First-principles data

Crystal  Case  Functional  Remark  Pt 4f7/2 binding energy (referenced to the Fermi level, calibrated to one measured line) [eV]  ΔBE(Pt 4f7/2) vs. the substrate peak [eV]
bare Pt(111)  surface Pt atom (bonded to H and 9 Pt; 0.1 Å above the adsorbate-free surface's top heavy atom; one of 3 alike) beside the adsorbed product of the step NH3 → NH2* + H* (NH3 dissociates at a bond to H), coverage 0.94 per nm²  RPBE ΔSCF on r2SCAN+rVV10 geometries  the program warned about the relaxation's electronic state; the product may have lower forms  70.85  -0.22